Computed values

compound & functional & elastic constant C33 [GPa] & elastic constant C44 [GPa] & Poisson's ratio (Hill average) \\
\hline
alpha-tin monoxide & rev-vdW-DF2 & 32.92 & 27.41 & 0.243 \\